Relaxed structures from a DFT study of C on Si's site next to interstitial F in Si (Fd-3m)

They can include metastable forms and reference structures, such as a clean host or a free molecule. Learned potentials proposed many of the starting structures, and made any amorphous part.

A periodic cell (CFSi215, charge -1), relaxed in HSE06:
217
Lattice="16.3327 0 0 0 0 16.3327 0 -16.3327 0" pbc="T T T"
Si 0.683 -15.656 0.679
Si 6.106 -15.655 0.668
Si 11.572 -15.653 0.68
Si 3.394 -12.935 0.674
Si 8.846 -12.932 0.682
Si 14.293 -12.929 0.683
Si 0.675 -10.222 0.667
Si 6.123 -10.209 0.68
Si 11.572 -10.206 0.683
Si 3.398 -7.487 0.681
Si 8.847 -7.484 0.679
Si 14.297 -7.472 0.666
Si 0.678 -4.76 0.673
Si 6.123 -4.762 0.681
Si 11.576 -4.762 0.676
Si 3.401 -2.041 0.675
Si 8.85 -2.038 0.676
Si 14.296 -2.039 0.675
Si 4.758 -14.294 2.04
Si 10.21 -14.294 2.045
Si 15.654 -14.294 2.042
Si 2.035 -11.572 2.041
Si 7.485 -11.57 2.042
Si 12.934 -11.567 2.045
Si 4.761 -8.847 2.041
Si 10.208 -8.847 2.041
Si 15.651 -8.847 2.041
Si 2.035 -6.122 2.042
Si 7.485 -6.124 2.041
Si 12.934 -6.127 2.038
Si 4.758 -3.4 2.043
Si 10.21 -3.401 2.038
Si 15.654 -3.4 2.041
Si 2.046 -0.681 2.041
Si 7.474 -0.681 2.042
Si 12.935 -0.681 2.041
Si 3.401 -15.653 3.408
Si 8.85 -15.656 3.407
Si 14.296 -15.655 3.408
Si 0.678 -12.934 3.41
Si 6.123 -12.932 3.402
Si 11.576 -12.932 3.407
Si 3.398 -10.208 3.402
Si 8.847 -10.21 3.404
Si 14.297 -10.223 3.417
Si 0.675 -7.473 3.416
Si 6.123 -7.485 3.403
Si 11.572 -7.489 3.4
Si 3.394 -4.759 3.409
Si 8.846 -4.762 3.401
Si 14.293 -4.766 3.4
Si 0.683 -2.038 3.403
Si 6.106 -2.039 3.415
Si 11.572 -2.042 3.403
Si 2.04 -14.296 4.768
Si 7.487 -14.294 4.766
Si 12.94 -14.29 4.772
Si 4.762 -11.569 4.763
Si 10.21 -11.572 4.766
Si 15.645 -11.603 4.797
Si 12.934 -8.85 4.761
Si 2.035 -8.847 4.767
Si 7.485 -8.848 4.765
Si 4.759 -6.124 4.765
Si 10.208 -6.128 4.76
Si 15.654 -6.095 4.794
Si 2.034 -3.396 4.778
Si 7.479 -3.4 4.762
Si 12.931 -3.411 4.758
Si 4.738 -0.682 4.792
Si 10.221 -0.68 4.777
Si 15.663 -0.679 4.77
Si 6.124 -15.654 6.129
Si 11.602 -15.657 6.141
Si 0.68 -15.641 6.141
Si 3.402 -12.93 6.125
Si 8.854 -12.937 6.132
Si 0.678 -10.215 6.129
Si 6.123 -10.208 6.127
Si 11.576 -10.213 6.126
Si 3.394 -7.48 6.129
Si 8.846 -7.487 6.127
Si 14.293 -7.488 6.123
Si 6.117 -4.761 6.128
Si 11.565 -4.768 6.121
Si 8.844 -2.045 6.122
Si 14.292 -2.049 6.11
Si 14.31 -12.994 6.188
Si 0.668 -4.707 6.182
Si 3.359 -2.035 6.172
Si 4.764 -14.291 7.486
Si 10.225 -14.298 7.493
Si 2.04 -11.574 7.49
Si 7.487 -11.572 7.488
Si 12.94 -11.578 7.485
Si 10.21 -8.85 7.488
Si 4.758 -8.846 7.488
Si 15.654 -8.848 7.489
Si 2.034 -6.11 7.492
Si 7.479 -6.127 7.488
Si 12.931 -6.131 7.478
Si 4.755 -3.397 7.492
Si 10.199 -3.41 7.478
Si 7.491 -0.68 7.489
Si 12.99 -0.684 7.491
Si 15.641 -14.398 7.593
Si 15.64 -3.318 7.571
Si 1.976 -0.675 7.552
Si 3.398 -15.649 8.843
Si 0.68 -12.947 8.836
Si 6.124 -12.935 8.849
Si 3.401 -10.214 8.847
Si 14.296 -10.213 8.849
Si 6.106 -7.474 8.85
Si 11.572 -7.485 8.847
Si 8.844 -4.767 8.844
Si 14.292 -4.779 8.84
Si 11.583 -2.07 8.819
Si 6.125 -2.039 8.85
Si 8.86 -15.661 8.855
Si 11.602 -12.947 8.851
Si 8.85 -10.213 8.851
Si 0.683 -7.485 8.851
Si 3.359 -4.717 8.854
Si 14.424 -15.902 9.097
Si 0.51 -1.835 9.053
Si 1.976 -14.358 10.202
Si 7.491 -14.295 10.207
Si 12.99 -14.297 10.211
Si 4.738 -11.598 10.209
Si 10.221 -11.583 10.207
Si 15.663 -11.576 10.206
Si 2.046 -8.847 10.208
Si 7.474 -8.847 10.208
Si 12.935 -8.847 10.208
Si 4.738 -6.096 10.207
Si 10.221 -6.112 10.208
Si 15.663 -6.119 10.21
Si 7.491 -3.399 10.209
Si 12.99 -3.398 10.205
Si 1.976 -3.337 10.214
Si 4.756 -0.681 10.208
Si 10.239 -0.681 10.208
F 13.287 -0.681 10.208
C 15.743 -0.681 10.208
Si 14.423 -1.792 11.319
Si 0.51 -15.859 11.363
Si 6.125 -15.655 11.566
Si 11.583 -15.624 11.597
Si 3.359 -12.977 11.562
Si 8.844 -12.927 11.572
Si 14.292 -12.915 11.576
Si 0.683 -10.209 11.565
Si 6.106 -10.22 11.566
Si 11.572 -10.209 11.569
Si 3.401 -7.48 11.569
Si 8.85 -7.482 11.565
Si 14.296 -7.481 11.566
Si 6.124 -4.759 11.567
Si 0.68 -4.747 11.58
Si 11.602 -4.748 11.565
Si 3.398 -2.045 11.572
Si 8.86 -2.034 11.561
Si 15.64 -14.377 12.845
Si 15.641 -3.296 12.823
Si 4.755 -14.297 12.924
Si 10.199 -14.284 12.937
Si 2.034 -11.584 12.923
Si 7.479 -11.568 12.927
Si 12.931 -11.563 12.938
Si 4.758 -8.848 12.927
Si 10.21 -8.844 12.928
Si 15.654 -8.847 12.927
Si 2.04 -6.12 12.926
Si 7.487 -6.123 12.928
Si 12.94 -6.116 12.931
Si 4.764 -3.403 12.93
Si 10.225 -3.396 12.923
Si 1.976 -0.687 12.864
Si 7.491 -0.682 12.926
Si 12.99 -0.678 12.925
Si 3.359 -15.659 14.244
Si 0.668 -12.987 14.234
Si 14.31 -4.7 14.227
Si 8.844 -15.65 14.294
Si 14.292 -15.645 14.306
Si 6.117 -12.934 14.288
Si 11.565 -12.926 14.295
Si 3.394 -10.214 14.286
Si 8.846 -10.207 14.289
Si 14.293 -10.206 14.293
Si 0.678 -7.479 14.287
Si 6.123 -7.487 14.289
Si 11.576 -7.482 14.289
Si 3.402 -4.764 14.291
Si 8.854 -4.757 14.284
Si 0.68 -2.053 14.274
Si 6.124 -2.04 14.286
Si 11.602 -2.038 14.275
Si 2.034 -14.298 15.637
Si 15.654 -11.6 15.622
Si 2.035 -8.848 15.649
Si 10.21 -6.123 15.65
Si 15.645 -6.091 15.618
Si 2.04 -3.399 15.647
Si 7.487 -3.401 15.65
Si 12.94 -3.404 15.643
Si 4.738 -0.68 15.624
Si 10.221 -0.681 15.639
Si 15.663 -0.683 15.646
Si 7.479 -14.294 15.654
Si 12.931 -14.283 15.658
Si 4.759 -11.57 15.651
Si 10.208 -11.566 15.655
Si 7.485 -8.847 15.651
Si 12.934 -8.844 15.654
Si 4.762 -6.125 15.652

A periodic cell (CFSi215, charge +1), relaxed in HSE06:
217
Lattice="16.3327 0 0 0 0 16.3327 0 -16.3327 0" pbc="T T T"
Si 0.599 -15.642 0.624
Si 14.274 -12.983 0.645
Si 14.279 -1.964 0.607
Si 6.124 -15.652 0.676
Si 11.594 -15.664 0.655
Si 3.398 -12.934 0.675
Si 8.844 -12.93 0.684
Si 0.681 -10.185 0.706
Si 6.119 -10.209 0.678
Si 11.566 -10.207 0.683
Si 3.399 -7.485 0.674
Si 8.845 -7.483 0.679
Si 14.289 -7.474 0.682
Si 6.122 -4.762 0.674
Si 11.568 -4.758 0.682
Si 0.674 -4.742 0.665
Si 3.388 -2.031 0.671
Si 8.847 -2.045 0.681
Si 4.759 -14.294 2.036
Si 10.233 -14.284 2.017
Si 15.648 -14.28 2.045
Si 2.041 -11.57 2.041
Si 7.481 -11.568 2.043
Si 12.919 -11.597 2.018
Si 4.76 -8.845 2.039
Si 10.206 -8.844 2.044
Si 15.644 -8.835 2.049
Si 2.035 -6.115 2.027
Si 7.483 -6.123 2.039
Si 12.928 -6.116 2.042
Si 4.758 -3.397 2.029
Si 10.206 -3.403 2.043
Si 15.646 -3.351 1.99
Si 1.992 -0.676 1.996
Si 7.49 -0.679 2.035
Si 12.925 -0.682 2.042
Si 3.376 -15.654 3.372
Si 8.869 -15.653 3.381
Si 14.288 -15.65 3.398
Si 0.68 -12.925 3.405
Si 6.121 -12.934 3.401
Si 11.566 -12.93 3.406
Si 3.403 -10.21 3.4
Si 8.845 -10.208 3.405
Si 14.286 -10.223 3.387
Si 0.68 -7.48 3.395
Si 6.125 -7.487 3.4
Si 11.571 -7.483 3.404
Si 3.405 -4.766 3.39
Si 8.847 -4.765 3.402
Si 14.293 -4.733 3.374
Si 0.674 -2.039 3.389
Si 6.127 -2.042 3.391
Si 11.569 -2.045 3.402
Si 7.503 -14.293 4.746
Si 15.646 -6.124 4.74
Si 2.04 -3.408 4.745
Si 4.759 -0.68 4.738
Si 2.041 -14.292 4.757
Si 12.93 -14.291 4.762
Si 4.762 -11.572 4.765
Si 10.206 -11.568 4.769
Si 15.65 -11.566 4.762
Si 12.93 -8.852 4.761
Si 2.039 -8.848 4.757
Si 7.485 -8.847 4.765
Si 4.764 -6.126 4.758
Si 10.21 -6.123 4.767
Si 7.488 -3.4 4.761
Si 12.931 -3.4 4.761
Si 10.215 -0.679 4.76
Si 15.65 -0.681 4.756
Si 0.683 -15.657 6.114
Si 6.144 -15.661 6.105
Si 11.574 -15.652 6.126
Si 3.398 -12.934 6.126
Si 8.848 -12.934 6.128
Si 14.29 -12.928 6.122
Si 0.677 -10.206 6.125
Si 6.126 -10.213 6.124
Si 11.571 -10.209 6.13
Si 3.407 -7.495 6.117
Si 8.85 -7.487 6.125
Si 14.292 -7.484 6.131
Si 0.687 -4.789 6.096
Si 6.131 -4.768 6.118
Si 11.576 -4.762 6.128
Si 3.415 -2.053 6.101
Si 8.858 -2.042 6.122
Si 14.293 -2.041 6.121
Si 15.649 -3.446 7.443
Si 4.787 -14.293 7.463
Si 10.214 -14.294 7.49
Si 15.654 -14.295 7.473
Si 2.035 -11.569 7.49
Si 7.485 -11.572 7.488
Si 12.933 -11.574 7.493
Si 4.766 -8.853 7.484
Si 15.648 -8.863 7.503
Si 10.211 -8.845 7.489
Si 2.043 -6.141 7.475
Si 7.491 -6.126 7.485
Si 12.934 -6.11 7.504
Si 4.772 -3.408 7.477
Si 10.22 -3.397 7.491
Si 2.053 -0.695 7.456
Si 7.511 -0.68 7.49
Si 12.935 -0.678 7.49
Si 3.441 -15.683 8.809
Si 14.306 -15.647 8.845
Si 0.663 -12.935 8.847
Si 3.4 -10.209 8.849
Si 8.849 -10.21 8.846
Si 0.677 -7.49 8.849
Si 6.133 -7.495 8.842
Si 3.419 -4.789 8.83
Si 8.859 -4.766 8.844
Si 0.715 -2.124 8.767
Si 6.148 -2.053 8.835
Si 8.878 -15.654 8.874
Si 6.124 -12.934 8.851
Si 11.575 -12.934 8.852
Si 14.292 -10.242 8.882
Si 11.575 -7.485 8.851
Si 14.293 -4.734 8.878
Si 11.579 -2.031 8.861
Si 2.101 -14.27 10.149
Si 15.666 -0.788 10.094
Si 7.493 -14.292 10.209
Si 12.924 -14.305 10.225
Si 4.759 -11.569 10.214
Si 10.208 -11.57 10.209
Si 2.037 -8.853 10.213
Si 7.492 -8.848 10.21
Si 12.933 -8.849 10.215
Si 4.775 -6.141 10.207
Si 10.223 -6.115 10.214
Si 15.652 -6.123 10.21
Si 2.06 -3.438 10.19
Si 7.504 -3.408 10.21
Si 4.793 -0.695 10.197
Si 15.646 -11.62 10.278
Si 12.948 -3.335 10.262
Si 10.254 -0.676 10.258
Si 0.983 -15.977 11.267
Si 3.482 -2.124 11.534
Si 6.136 -15.657 11.567
Si 3.402 -12.935 11.587
Si 8.845 -12.925 11.57
Si 0.669 -10.211 11.581
Si 6.125 -10.206 11.573
Si 11.544 -10.185 11.569
Si 3.4 -7.49 11.572
Si 8.855 -7.481 11.57
Si 14.289 -7.482 11.573
Si 0.684 -4.766 11.566
Si 6.154 -4.79 11.563
Si 11.584 -4.742 11.575
Si 8.86 -2.039 11.575
Si 11.626 -15.642 11.651
Si 14.199 -12.942 11.657
Si 14.317 -1.945 11.656
F 16.144 -15.297 12.438
Si 4.777 -14.295 12.928
Si 10.204 -14.28 12.935
Si 1.972 -11.62 12.936
Si 7.487 -11.566 12.932
Si 4.746 -8.863 12.934
Si 10.2 -8.835 12.939
Si 15.644 -8.843 12.938
Si 2.039 -6.123 12.931
Si 7.51 -6.124 12.937
Si 12.933 -6.115 12.933
Si 4.806 -3.446 12.934
Si 10.26 -3.351 12.937
Si 15.659 -3.395 12.923
Si 2.156 -0.788 12.916
Si 7.494 -0.681 12.933
Si 12.871 -11.527 12.961
Si 13.111 -0.452 13.147
Si 15.173 -14.244 13.41
Si 8.851 -15.65 14.294
Si 3.405 -15.647 14.277
Si 11.604 -12.983 14.308
Si 6.128 -12.928 14.293
Si 3.368 -10.242 14.29
Si 8.863 -10.223 14.296
Si 14.278 -10.194 14.304
Si 0.676 -7.482 14.293
Si 6.118 -7.484 14.291
Si 11.567 -7.474 14.293
Si 3.372 -4.734 14.29
Si 8.876 -4.733 14.29
Si 14.292 -4.749 14.291
Si 6.128 -2.041 14.289
Si 11.642 -1.964 14.304
Si 0.594 -1.945 14.266
C 14.204 -15.596 14.378
Si 0.592 -12.942 14.383
Si 13.041 -14.459 15.541
Si 15.435 -0.452 15.471
Si 4.757 -11.574 15.649
Si 2.034 -8.849 15.65
Si 4.746 -6.11 15.648
Si 15.649 -6.115 15.649
Si 1.988 -3.335 15.635
Si 4.76 -0.678 15.647
Si 2.025 -14.305 15.658
Si 7.487 -14.291 15.652
Si 10.231 -11.597 15.664
Si 15.621 -11.527 15.711
Si 7.488 -8.852 15.652
Si 12.921 -8.832 15.661
Si 10.208 -6.116 15.654
Si 7.489 -3.4 15.651
Si 12.928 -3.393 15.655
Si 10.207 -0.682 15.657

A periodic cell (CFSi215, charge +1), relaxed in HSE06:
217
Lattice="16.3327 0 0 0 0 16.3327 0 -16.3327 0" pbc="T T T"
Si 0.67 -15.569 0.625
Si 3.325 -12.916 0.608
Si 14.343 -12.912 0.646
Si 11.546 -15.651 0.707
Si 6.102 -15.644 0.666
Si 8.835 -12.927 0.684
Si 0.692 -10.232 0.656
Si 6.118 -10.205 0.683
Si 11.568 -10.204 0.684
Si 3.405 -7.484 0.682
Si 8.844 -7.482 0.68
Si 14.291 -7.481 0.685
Si 0.68 -4.761 0.677
Si 6.122 -4.759 0.675
Si 11.569 -4.757 0.679
Si 3.392 -2.025 0.672
Si 8.845 -2.036 0.675
Si 14.295 -2.035 0.676
Si 4.711 -14.283 1.99
Si 15.64 -14.285 2.046
Si 2.043 -11.563 2.043
Si 7.476 -11.565 2.043
Si 12.958 -11.556 2.019
Si 15.645 -8.87 2.018
Si 4.763 -8.844 2.044
Si 10.205 -8.843 2.045
Si 2.04 -6.127 2.036
Si 7.484 -6.12 2.04
Si 12.929 -6.118 2.044
Si 4.758 -3.395 2.03
Si 10.206 -3.398 2.04
Si 15.654 -3.396 2.037
Si 7.476 -0.673 2.028
Si 12.931 -0.678 2.042
Si 2.037 -0.629 1.997
Si 10.196 -14.281 2.051
Si 3.399 -15.644 3.39
Si 8.841 -15.65 3.396
Si 14.286 -15.65 3.406
Si 0.678 -12.925 3.399
Si 6.094 -12.93 3.374
Si 11.583 -12.924 3.388
Si 3.405 -10.206 3.403
Si 8.844 -10.208 3.405
Si 14.29 -10.203 3.407
Si 0.681 -7.506 3.382
Si 6.126 -7.484 3.403
Si 11.568 -7.482 3.406
Si 3.403 -4.764 3.392
Si 8.848 -4.762 3.401
Si 14.295 -4.759 3.402
Si 0.682 -2.013 3.373
Si 6.127 -2.042 3.391
Si 11.571 -2.041 3.401
Si 7.484 -14.283 4.741
Si 15.653 -6.14 4.747
Si 2.04 -3.396 4.74
Si 4.768 -0.677 4.746
Si 2.042 -14.287 4.757
Si 12.927 -14.287 4.763
Si 4.761 -11.569 4.762
Si 10.213 -11.567 4.763
Si 15.652 -11.567 4.763
Si 2.04 -8.852 4.761
Si 7.484 -8.847 4.768
Si 12.929 -8.844 4.77
Si 4.761 -6.126 4.762
Si 10.207 -6.122 4.766
Si 7.487 -3.402 4.759
Si 12.932 -3.399 4.766
Si 10.208 -0.676 4.758
Si 15.653 -0.678 4.758
Si 0.685 -15.653 6.115
Si 6.15 -15.657 6.097
Si 11.567 -15.647 6.126
Si 3.402 -12.931 6.122
Si 8.845 -12.929 6.132
Si 14.289 -12.927 6.122
Si 0.68 -10.211 6.127
Si 6.122 -10.213 6.129
Si 11.569 -10.209 6.131
Si 3.403 -7.496 6.123
Si 8.848 -7.487 6.126
Si 14.295 -7.485 6.129
Si 0.689 -4.782 6.106
Si 6.129 -4.769 6.119
Si 11.573 -4.763 6.125
Si 3.414 -2.052 6.102
Si 8.856 -2.044 6.118
Si 14.295 -2.036 6.126
Si 4.806 -14.286 7.445
Si 10.223 -14.285 7.504
Si 15.655 -14.291 7.474
Si 2.039 -11.573 7.491
Si 7.47 -11.572 7.505
Si 12.934 -11.57 7.494
Si 4.758 -8.858 7.492
Si 15.654 -8.851 7.491
Si 10.205 -8.848 7.49
Si 2.04 -6.148 7.491
Si 7.487 -6.129 7.486
Si 12.932 -6.122 7.489
Si 4.769 -3.41 7.478
Si 10.214 -3.403 7.485
Si 15.654 -3.424 7.464
Si 2.055 -0.69 7.457
Si 7.502 -0.68 7.476
Si 12.929 -0.673 7.491
Si 3.484 -15.686 8.769
Si 14.296 -15.633 8.848
Si 0.675 -12.943 8.846
Si 6.127 -7.497 8.845
Si 11.571 -7.487 8.847
Si 3.414 -4.786 8.836
Si 8.856 -4.77 8.843
Si 0.711 -2.078 8.81
Si 6.15 -2.057 8.831
Si 8.851 -15.647 8.85
Si 6.094 -12.93 8.879
Si 11.603 -12.93 8.883
Si 3.392 -10.216 8.862
Si 8.845 -10.213 8.852
Si 14.295 -10.212 8.853
Si 0.682 -7.515 8.875
Si 14.295 -4.761 8.852
Si 11.57 -2.037 8.851
Si 2.148 -14.303 10.095
Si 15.631 -0.738 10.149
Si 7.484 -14.289 10.211
Si 10.21 -11.57 10.216
Si 15.665 -11.561 10.225
Si 7.476 -8.86 10.215
Si 12.931 -8.846 10.21
Si 4.768 -6.142 10.211
Si 10.208 -6.129 10.212
Si 15.653 -6.13 10.21
Si 2.056 -3.43 10.198
Si 7.502 -3.412 10.208
Si 12.929 -3.396 10.215
Si 4.799 -0.697 10.191
Si 10.214 -0.674 10.214
Si 12.981 -14.284 10.279
Si 4.696 -11.585 10.263
Si 2.037 -8.891 10.258
Si 1.005 -15.953 11.268
Si 3.485 -2.12 11.535
Si 6.127 -15.654 11.567
Si 11.571 -15.639 11.582
Si 8.842 -12.926 11.574
Si 6.102 -10.221 11.576
Si 11.546 -10.182 11.57
Si 3.399 -7.498 11.576
Si 8.841 -7.492 11.571
Si 14.286 -7.482 11.571
Si 0.685 -4.773 11.568
Si 6.151 -4.791 11.564
Si 11.567 -4.762 11.574
Si 8.851 -2.038 11.573
Si 14.296 -2.039 11.588
Si 3.306 -12.954 11.657
Si 14.303 -12.837 11.658
Si 0.67 -10.263 11.652
F 0.324 -14.784 12.441
Si 4.756 -14.296 12.924
Si 10.204 -14.281 12.939
Si 7.475 -11.57 12.934
Si 4.711 -8.897 12.938
Si 10.196 -8.838 12.94
Si 15.64 -8.841 12.936
Si 2.042 -6.131 12.934
Si 7.484 -6.147 12.938
Si 12.927 -6.124 12.933
Si 4.807 -3.444 12.935
Si 10.223 -3.384 12.936
Si 15.655 -3.414 12.929
Si 2.149 -0.794 12.917
Si 7.484 -0.677 12.932
Si 12.981 -0.609 12.937
Si 12.888 -11.509 12.962
Si 1.812 -11.748 13.148
Si 15.604 -13.81 13.41
Si 3.305 -15.564 14.266
Si 8.842 -15.646 14.294
Si 6.11 -12.929 14.292
Si 11.554 -12.915 14.306
Si 3.325 -10.279 14.305
Si 8.835 -10.204 14.294
Si 14.343 -10.241 14.309
Si 0.678 -7.488 14.295
Si 6.094 -7.513 14.291
Si 11.584 -7.5 14.297
Si 3.402 -4.766 14.29
Si 8.845 -4.755 14.292
Si 14.289 -4.765 14.294
Si 0.675 -2.042 14.277
Si 6.095 -2.009 14.291
Si 11.603 -2.005 14.291
Si 14.302 -15.562 14.384
C 0.624 -12.841 14.379
Si 1.812 -14.072 15.472
Si 15.82 -11.679 15.542
Si 2.039 -3.397 15.648
Si 7.47 -3.383 15.649
Si 4.696 -0.625 15.635
Si 7.475 -14.286 15.65
Si 12.887 -14.259 15.712
Si 4.753 -11.565 15.656
Si 10.193 -11.558 15.662
Si 12.958 -8.868 15.665
Si 2.043 -8.845 15.658
Si 7.476 -8.845 15.656
Si 4.761 -6.126 15.652
Si 10.213 -6.125 15.653
Si 15.652 -6.124 15.653
Si 12.934 -3.394 15.65
Si 10.21 -0.672 15.651
Si 15.665 -0.662 15.659

A periodic cell (CFSi215, charge -1), relaxed in HSE06:
217
Lattice="16.3327 0 0 0 0 16.3327 0 -16.3327 0" pbc="T T T"
Si 0.673 -15.548 0.596
Si 3.341 -12.923 0.618
Si 14.332 -12.916 0.639
Si 0.669 -10.266 0.622
Si 6.107 -15.644 0.667
Si 11.536 -15.647 0.707
Si 8.843 -12.925 0.68
Si 6.123 -10.205 0.683
Si 11.582 -10.206 0.682
Si 3.402 -7.49 0.674
Si 8.849 -7.483 0.679
Si 14.296 -7.489 0.684
Si 0.68 -4.761 0.676
Si 6.122 -4.758 0.673
Si 11.575 -4.757 0.675
Si 3.39 -2.021 0.669
Si 8.846 -2.038 0.672
Si 14.302 -2.024 0.668
Si 4.723 -14.278 1.998
Si 15.639 -14.277 2.038
Si 2.042 -11.557 2.029
Si 7.483 -11.565 2.041
Si 12.961 -11.568 2.027
Si 15.662 -8.884 2.004
Si 4.761 -8.846 2.042
Si 10.213 -8.848 2.04
Si 2.039 -6.131 2.033
Si 7.484 -6.121 2.039
Si 12.935 -6.122 2.04
Si 4.755 -3.394 2.028
Si 10.209 -3.399 2.037
Si 15.651 -3.393 2.033
Si 7.478 -0.674 2.028
Si 12.928 -0.675 2.036
Si 2.027 -0.615 1.981
Si 10.19 -14.285 2.057
Si 3.398 -15.643 3.384
Si 8.837 -15.65 3.402
Si 14.29 -15.648 3.396
Si 0.683 -12.923 3.39
Si 6.102 -12.93 3.379
Si 11.577 -12.923 3.391
Si 3.402 -10.214 3.398
Si 8.849 -10.208 3.405
Si 14.296 -10.204 3.399
Si 0.676 -7.512 3.376
Si 6.124 -7.486 3.401
Si 11.574 -7.485 3.403
Si 3.4 -4.766 3.389
Si 8.85 -4.763 3.398
Si 14.297 -4.76 3.4
Si 0.683 -2.008 3.365
Si 6.126 -2.042 3.39
Si 11.575 -2.04 3.398
Si 7.481 -14.284 4.747
Si 15.655 -6.144 4.744
Si 2.038 -3.396 4.735
Si 4.765 -0.677 4.744
Si 2.042 -14.285 4.753
Si 12.93 -14.288 4.759
Si 4.761 -11.568 4.761
Si 10.211 -11.57 4.767
Si 15.655 -11.57 4.759
Si 2.039 -8.855 4.757
Si 7.484 -8.849 4.767
Si 12.935 -8.848 4.766
Si 4.76 -6.127 4.761
Si 10.211 -6.125 4.763
Si 7.488 -3.402 4.757
Si 12.934 -3.401 4.763
Si 10.211 -0.676 4.758
Si 15.651 -0.677 4.753
Si 0.685 -15.652 6.114
Si 6.144 -15.656 6.101
Si 11.57 -15.647 6.125
Si 3.402 -12.931 6.123
Si 8.841 -12.93 6.133
Si 14.293 -12.929 6.124
Si 0.68 -10.212 6.127
Si 6.122 -10.215 6.129
Si 11.575 -10.213 6.131
Si 3.4 -7.498 6.121
Si 8.85 -7.489 6.125
Si 14.297 -7.488 6.128
Si 0.687 -4.784 6.104
Si 6.129 -4.769 6.118
Si 11.575 -4.764 6.124
Si 3.411 -2.052 6.101
Si 8.857 -2.044 6.117
Si 14.296 -2.038 6.123
Si 4.8 -14.289 7.452
Si 10.22 -14.284 7.499
Si 15.658 -14.294 7.481
Si 2.036 -11.576 7.494
Si 7.47 -11.573 7.504
Si 12.938 -11.574 7.499
Si 4.755 -8.86 7.494
Si 10.209 -8.851 7.489
Si 15.651 -8.855 7.495
Si 2.038 -6.153 7.492
Si 7.488 -6.13 7.486
Si 12.934 -6.125 7.487
Si 4.767 -3.411 7.477
Si 10.215 -3.403 7.485
Si 15.656 -3.426 7.462
Si 2.054 -0.692 7.459
Si 7.5 -0.68 7.476
Si 12.935 -0.673 7.491
Si 3.471 -15.681 8.779
Si 8.854 -15.65 8.849
Si 8.846 -10.216 8.85
Si 6.126 -7.498 8.846
Si 11.575 -7.49 8.848
Si 3.411 -4.787 8.836
Si 8.857 -4.771 8.844
Si 14.296 -4.765 8.85
Si 0.705 -2.079 8.809
Si 6.147 -2.056 8.832
Si 14.301 -15.643 8.853
Si 0.678 -12.943 8.856
Si 6.097 -12.931 8.879
Si 11.599 -12.939 8.879
Si 3.39 -10.219 8.867
Si 14.302 -10.22 8.864
Si 0.683 -7.523 8.88
Si 11.573 -2.038 8.85
Si 2.138 -14.311 10.113
Si 7.489 -14.29 10.211
Si 10.211 -11.569 10.212
Si 15.652 -11.582 10.24
Si 7.478 -8.86 10.214
Si 12.928 -8.852 10.213
Si 4.765 -6.144 10.211
Si 10.211 -6.13 10.212
Si 15.651 -6.135 10.211
Si 2.054 -3.429 10.196
Si 7.5 -3.411 10.207
Si 12.935 -3.397 10.215
Si 4.794 -0.697 10.191
Si 10.221 -0.671 10.217
Si 15.657 -0.734 10.154
Si 12.989 -14.274 10.264
Si 4.702 -11.588 10.263
Si 2.027 -8.907 10.272
Si 0.933 -15.868 11.353
Si 3.471 -2.109 11.539
Si 6.13 -15.655 11.566
Si 11.59 -15.642 11.579
Si 3.314 -12.951 11.65
Si 8.852 -12.93 11.576
Si 6.107 -10.22 11.577
Si 11.536 -10.181 11.574
Si 3.398 -7.504 11.577
Si 8.837 -7.486 11.571
Si 14.29 -7.492 11.573
Si 0.685 -4.774 11.568
Si 6.144 -4.787 11.565
Si 11.57 -4.763 11.574
Si 8.854 -2.039 11.571
Si 14.3 -2.035 11.577
Si 14.309 -12.873 11.663
Si 0.673 -10.292 11.672
F 0.194 -14.831 12.389
Si 4.758 -14.299 12.922
Si 10.223 -14.28 12.94
Si 7.482 -11.573 12.934
Si 12.902 -11.514 12.933
Si 4.723 -8.89 12.943
Si 15.639 -8.85 12.943
Si 10.19 -8.831 12.936
Si 2.041 -6.135 12.936
Si 7.481 -6.141 12.937
Si 12.93 -6.128 12.933
Si 4.799 -3.436 12.932
Si 10.22 -3.389 12.937
Si 15.658 -3.407 12.927
Si 2.138 -0.775 12.91
Si 7.489 -0.677 12.931
Si 12.989 -0.624 12.947
Si 1.855 -11.769 13.174
Si 15.348 -13.502 13.719
Si 3.314 -15.571 14.269
Si 8.852 -15.645 14.29
Si 14.308 -15.558 14.348
Si 6.111 -12.93 14.291
Si 11.59 -12.919 14.302
Si 3.341 -10.27 14.298
Si 8.843 -10.208 14.295
Si 14.332 -10.249 14.305
Si 0.683 -7.498 14.297
Si 6.102 -7.509 14.291
Si 11.577 -7.496 14.298
Si 3.402 -4.765 14.29
Si 8.841 -4.755 14.29
Si 14.293 -4.764 14.291
Si 0.678 -2.031 14.277
Si 6.097 -2.009 14.29
Si 11.599 -2.009 14.282
C 0.748 -12.823 14.398
Si 1.855 -14.046 15.452
Si 15.766 -11.748 15.473
Si 7.482 -14.286 15.648
Si 2.036 -3.394 15.645
Si 7.47 -3.384 15.648
Si 12.938 -3.389 15.647
Si 4.702 -0.625 15.633
Si 15.652 -0.648 15.639
Si 12.902 -14.288 15.707
Si 4.757 -11.563 15.658
Si 10.213 -11.567 15.654
Si 2.042 -8.858 15.663
Si 12.961 -8.86 15.652
Si 7.483 -8.846 15.655
Si 4.761 -6.127 15.652
Si 10.211 -6.121 15.651
Si 15.655 -6.129 15.651
Si 10.211 -0.676 15.651
